Calculated properties

| formula | symmetry | system | functional | remark | result |
|---|---|---|---|---|---|
| Ni2Al3 | P-3m1 | Ti_{i}–V_{Ni}, in a hole beside the vacant site | LAK + defect scattering theory | not checked against measurements | isotropic average of the dilute-limit defect resistivity per at.% 36.0 μΩ cm per at.% |
| amorphous In2O3 | - | In atom (neighbours O at 2.05, 2.12, 2.16, 2.18 and 2.20 Å; nearest metal In at 3.17 Å; 2.13 Å from the defect) at an O vacancy (charge +2; the missing O was bonded to 4 In; nearest metals In at 2.1 Å, In at 2.1 Å, In at 2.6 Å, In at 3.0 Å and In at 3.5 Å) | LAK ΔSCF on r²SCAN geometries | not checked against measurements; a learned potential made the glass; without the cell's charged background, about 0.2 eV higher per unit of positive charge | In 3d core-level binding energy shift relative to the In average in the defect-free film 0.13 eV |
| free-standing (010) slab of polar orthorhombic (Pca21) HfO2 with 2 cation layers | - | polarization along c, fluorine substituted for oxygen 2:1 on both surfaces, 2 O replaced per surface per 26 Å² cell | r²SCAN on r²SCAN+rVV10 geometries | not checked against measurements; it may have no barrier to the lower form; only metastable | surface energy γ (mean of both faces, relative to the crystal and free HF and H2O at 0 K) -0.99 J/m2; energy with respect to the bulk monoclinic (P21/c) phase and isolated HF and H2O molecules at 0 K -755.9 meV per cation |
| zincblende boron nitride | - | C_{B}–O_{N}, charge -1, spin 1/2, about Cs symmetry, nucleus: N with 4 B at 1.52 to 1.57 Å, 3.53 Å from the atom with the most spin, mean of 2 alike | PBEsol on HSE06 geometries | - | a_iso(¹⁴N) 8.00 MHz; ¹⁴N anisotropic hyperfine constant b (A∥ = a + 2b) 0.42 MHz; CQ(¹⁴N) -0.38 MHz; site spin magnetisation (Voronoi-cell integration) 0.008 electrons |
| GaN (space group P63mc) with 1.39% P occupancy of the N sites (6.1×10²⁰ P atoms per cm³) | - | without spin-orbit coupling, periodic arrangement of neutral dopant atoms, undoped bulk r2SCAN cell dimensions | LAK on r²SCAN geometries | not checked against measurements | conduction band velocity normalized to the undoped band's at the level one electron per dopant would reach (corrected for the dopant array's band folding) 0.99; fraction of spectral weight remaining in the unfolded conduction band at the one-electron-per-dopant filling level 98 %; P character of the conduction band at the Fermi level corresponding to one electron per dopant 0.5 %; percentage contribution of the replaced atom to the undoped conduction band, at the level it would fill to if each dopant gave one electron 0.9 % |
| the aqueous equilibrium [Ga(H2O)6]³⁺ + C6H6NO6³⁻ ⇌ [Ga(C6H6NO6)(H2O)2] + 4 H2O | - | ligand, in any protonation state: nitrilotriacetate | r²SCAN-D4/SMD//B3LYP-D4 with 12 explicit outer waters | the same calculation in ωB97M-V/SMD missed its lab check; the method's mean absolute error on like measurements is 2.9 log units | log10 of the association constant at 25 °C 26.6 |
| F on O's site in amorphous Ga-Zn oxide (Ga:Zn = 5:1) | - | at an O site originally bonded to Ga at 1.90 Å, Ga at 1.92 Å, Zn at 2.01 Å, Zn at 2.12 Å | DD-PBE0 | a learned potential made the glass; not checked against measurements; one site in one model; one of its charges may have a lower form; includes a lasting rearrangement of the glass | transition level (+1/-1) below Ec 0.10 eV |
| α-cristobalite SiO2(101) surface with 4.9 single silanol groups/nm² | - | reaction O-Ta(NMe2)4* + N2H4 → O-Ta(NMe2)3(NHNH2)* + HNMe2 (co-reactant's ligand exchange; following O-H* + Ta(NMe2)5 → O-Ta(NMe2)4* + HNMe2; the grafted Ta is bonded to one O of the surface), simulation cell of area 1.63 nm² | HSE06-D3(BJ)//r²SCAN+rVV10 | r2SCAN+rVV10 missed its lab check on barriers; a barrierless path may exist; a higher saddle may lie on the way; the saddle covers only a later part of the step | ETS − EIS (activation barrier from the start of the path) 0.02 eV; ETS relative to the separated reactants -1.07 eV; overall barrier Eb (biggest climb from any state to a downstream state, up to and including desorption) 0.92 eV |
| the second transition state in the aqueous cleavage of the Si-N bond of Si(NHSiH3)2F-NHSiH3 (a cluster model of silicon nitride) by HF with H3PO4 | - | 3 further explicit waters, etchant at 1 mol/L, its parts already together, associative path; at this point: H transfer | B3LYP-D4/C-PCM | - | d(Si–N) for the bond to the leaving group 1.790 Å; imag. freq. (abs. value) 957 1/cm |
| rhombohedral lanthanum aluminum oxide | R-3c | Mg_{Al}–Sr_{La}, charge 0, atom: Sr with 12 O at 2.58 to 2.89 Å and 2 Al at 3.24 to 3.25 Å, part of the defect | r2SCAN meta-GGA | - | ground-state Bader charge of Sr 1.61 e |
| MgF2(110) | - | ligand transfer F* + SiBr4 → Br* + SiFBr3, which hands Br to a top Mg atom (originally bonded to 5 F), cell area 1.58 nm² | r²SCAN+rVV10 | not checked against measurements; the ligand ends on another atom | net reaction energy including product desorption, relative to the separated reactants -0.16 eV; energy change on desorption of the gaseous product 0.46 eV |
| α-aluminium oxide | - | point defect W_{i}, total spin moment of 0 μB in the +4 charge state and 1 μB in the +3 charge state | HSE06 hybrid DFT | the same atoms are lower as another defect; one charge is never the lowest (negative U); the spin is unsure; it has rearranged away from the named sites | mass-weighted structural difference ΔQ = (Σ mi ΔR_i²)^½ between charge states +4 and +3 1.83 amu^½ Å; max. atomic displacement, +4/+3 0.15 Å |
| Cu2O (dicopper oxide) | Pn-3m | point defect H_{i}, total spin moment of 1 μB in the 0 charge state and 0 μB in the -1 charge state, with a metastable structure in the -1 charge state | DD-r²SCAN | such values missed their lab check | emission bandwidth at 0 K for electron capture by a center of charge 0 0.15 eV; FWHM at 0 K of the luminescence from hole capture by a centre of charge -1 0.16 eV |
| amorphous Si3N4 with 4.3 NH2 and 4.3 NH per nm² | - | band of the antisymmetric Si-C stretch of CH3 bonded to Si (mixed with the antisymmetric Si-N stretch of N bonded to three Si; the higher in wavenumber of 2 such; one mode per cell) at the reacting site after the step N-H* + SiMe3(NMe2) → N-SiMe3* + HNMe2, 1.2 nm² cell | r²SCAN+rVV10 | one small patch, and a learned potential made the glass; the product may have lower forms | avg. bond length (stretching bonds) 1.872 Å; longitudinal Cartesian force constant between the bonded atoms 14.5 eV/Å² |
| vacancy on the Si site with added H near the Si3N4/Si(001) interface | - | at a depth of 1.2 Å in the Si from interface 1 | r2SCAN meta-GGA | one site in one model; a metastable level in HSE06; the passivant doesn't stay bonded at the defect; includes a wider rearrangement of the stack; its rebonding leaves an atom further out short of a bond; its depth differs with its charge; the same calculation in HSE06 missed its lab check | thermodynamic transition level ε(+1/0) relative to the Si valence band maximum 0.05 eV |
| amorphous phase of In-Ga-Zn-O with 3:1:1 cation stoichiometry | - | O atom (bonded to 2 In, 1 Ga and 1 Zn at 1.80 to 2.23 Å), pristine structure from quench run 7 | r²SCAN with semicore states | such values missed their lab check; a learned potential made the glass | nuclear quadrupole coupling constant C_Q of ¹⁷O -3.52 MHz |
| ethanol adsorbed on the bare IrO2(110) surface | - | molecular adsorbate, areal density 0.83 nm⁻² | r²SCAN+rVV10 | the thin slab distorts; at best metastable, as a reacted form is lower in r2SCAN+rVV10 | net atoms-in-molecules (Bader) charge on the adsorbate 0.26 e; adsorbate-induced work-function shift, Δφ -0.90 eV |
| aqueous oxidation of the Si-H bond of an edge SiH-H group on an H-capped ten-atom silicon cage modelling the Si(100) face, by H2O2 with NH3 | - | 3 additional explicit water molecules, 1 M preassociated etchant, stepwise oxidation | r²SCAN-D4/SMD//B3LYP-D4 | this method missed its lab check; the change with temperature is unreliable | log10 of the Eyring rate constant per bond (s⁻¹) at 80 °C and 1 M preassociated etchant 2.3 |
| hydroxylated anatase TiO2(001), with 4.7 terminal OH per nm² | - | N atom (bonded to C and N, and to Ti of the surface) of intact adsorbed 1,2,4-triazole, coverage 0.78 per nm² | HSE06 ΔSCF on r²SCAN+rVV10 geometries | not checked against measurements; the real surface's full reconstruction is left out | core-level N 1s binding-energy shift (relative to N bonded to C and N in gaseous triazole) 0.01 eV |
| decomposition of CH3CH2OH* into CH3CHOH* and H* over Ru(0001) with MeCp preadsorbed at 1.9 × 10¹⁴ cm⁻² | - | A = 1.59 nm² | harmonic transition-state theory on r²SCAN+rVV10//rev-vdW-DF2 | the same calculation in rev-vdW-DF2 missed its lab check on clean surfaces' barriers | log10 of the forward rate constant in s⁻¹ at 200 °C 4.7; log10 of the forward rate constant in s⁻¹ at 300 °C 6.2; log10 of the forward rate constant in s⁻¹ at 400 °C 7.2; log10 of the reverse rate constant in s⁻¹ at 300 °C, per site at unit coverages 3.0 |
| a single Nb adatom on W(211) | - | - | transition-state theory on r²SCAN+rVV10 with PBEsol's prefactor | this method missed its lab check on barriers; the program warned about an electronic state; the slab's magnetism may be an artefact | per-path rate constant for hopping in the lowest-barrier direction at 25 °C 13 s⁻¹; per-path rate constant for hopping in the lowest-barrier direction at 100 °C 2500 s⁻¹; per-path rate constant for hopping in the lowest-barrier direction at 250 °C 970000 s⁻¹; per-path rate constant for hopping in the lowest-barrier direction at 400 °C 2.6e+07 s⁻¹ |
| amorphous phase of In-Ga-Zn-O with 1:3:6 cation stoichiometry | - | O atom (bonded to 3 In and 1 Zn; 3.81 Å from the defect) at an O vacancy (charge 0; the missing O was bonded to 1 Ga and 3 Zn; nearest metals Zn at 1.5 Å, Ga at 1.6 Å, Zn at 2.0 Å, Zn at 2.7 Å and Zn at 3.5 Å) | r2SCAN meta-GGA | such values missed their lab check; a learned potential made the glass | nuclear quadrupole coupling constant C_Q of ¹⁷O 4.90 MHz; η (EFG) 0.46 |
| Sn at the Σ3 symmetric tilt boundary with (112) boundary plane and [1-10] tilt axis in fcc Ir | - | Ir substitutional site, 0.5 Å off the boundary plane, 1 solute/0.72 nm² | r2SCAN meta-GGA | this method missed its lab check | segregation energy relative to a substitutional site in bulk Ir (negative = favorable segregation) -0.59 eV |
| reaction [CH3][N]1[SiH]2[N]([CH3])[C]12[CH3]* → [CH3][N]1[Si]2[N]([CH3])[C]12[CH3]* + H* on Ni/Si-terminated NiSi(010) (axes b < a < c) | - | - | harmonic transition-state theory on r²SCAN+rVV10//rev-vdW-DF2 | the same calculation in rev-vdW-DF2 missed its lab check on barriers; a pose with a barely broken bond is lower; it probably has a faster way to split | log10 of the forward rate constant in s⁻¹ at 200 °C 9.5; log10 of the forward rate constant in s⁻¹ at 300 °C 10.7; log10 of the forward rate constant in s⁻¹ at 400 °C 11.6 |
| layered hexagonal GaN alloyed with Gd (33.3% of the cation sublattice), flat layers imposed | - | on a wurtzite-phase (0001) template at +2% epitaxial strain, single quasirandom Ga32Gd16N48 supercell | r2SCAN meta-GGA | not checked against measurements | ΔE vs. wurtzite film 280.8 meV per formula unit |
| (001)-oriented polar orthorhombic Hf0.5Zr0.5O2 (space group Pca2_1) between short-circuited zirconium-terminated ZrB2(0001) electrodes | - | 8 cation layers thick, ordered alloy, AlB2-type ZrB2 strained to match the film, abrupt interfaces, single domain, polarization relative to cubic fluorite | RPBE on r²SCAN+rVV10 geometries | the same calculation in r2SCAN+rVV10 missed its lab check; includes any change in the interface's bonding | electron barrier change ΔΦn upon polarization switching (away from the electrode minus toward it) 0.66 eV |
| appearance of H⁺ from gaseous C2F5CH2OH under electron impact (co-products: CF3CF2CH2O + 2 e⁻) | - | parent molecule: 2,2,3,3,3-pentafluoro-1-propanol | CCSD(T)//ωB97X-D3(BJ) | - | thermodynamic energy threshold E_thr at 0 K 18.16 eV |
| reactant complex of the gas-phase abstraction Sc(acac)3 + OH → Sc(CH3C(O)CHC(CH2)O)(acac)2 + H2O | - | doublet; acac: acetylacetonate | r²SCAN-D4//ωB97X-D3(BJ) | not checked against measurements | relative enthalpy at 298 K (vs. separated reactants) -55.7 kJ mol⁻¹ |
| MgO (magnesium monoxide) | Fm-3m | point defect Au_{Mg}, total spin moment of 1 μB in the +2 charge state and 2 μB in the +1 charge state | r2SCAN meta-GGA | the spin is unsure; this method missed its lab check | double donor level (+2/+1) above Ev 0.68 eV; double donor level (+2/+1) below Ec 5.01 eV |
| diffusion of N_i along the (131) twin interface in TiSi2 (Strukturbericht C54) | - | taking a as the shortest and c as the longest cell axis | r2SCAN meta-GGA | not checked against measurements | energy of the defect at the boundary minus that of the same defect in bulk TiSi2 -1.00 eV |
| Y,Mo co-doped antipolar orthorhombic Pbca ZrO2 with 6.25% Y and 3.12% Mo on the cation sites | - | zero stress, one Zr29Y2MoO64 special quasirandom structure (SQS) | r2SCAN meta-GGA | not checked against measurements | minimum pseudocubic lattice parameter 5.058 Å; second-longest pseudocubic lattice parameter 5.110 Å; largest pseudocubic lattice parameter 5.276 Å |
| amorphous In-Ga oxide (In:Ga = 1:5) | - | O atom (bonded to 1 In and 2 Ga; 3.60 Å from the defect) at interstitial H (charge -1; as H on metal; nearest metals Ga at 1.7 Å, In at 1.8 Å, Ga at 2.3 Å, In at 2.8 Å and Ga at 3.6 Å) | r2SCAN meta-GGA | not checked against measurements; a learned potential made the glass; usually not the lowest form at this charge; without the cell's charged background, about 0.2 eV higher per unit of positive charge; with the core hole its sign may differ | initial-state oxygen 1s core-electron binding energy minus its mean value in the film without defects 0.06 eV; initial-state oxygen 1s core-electron binding energy minus that of the same atom without the defect -0.09 eV |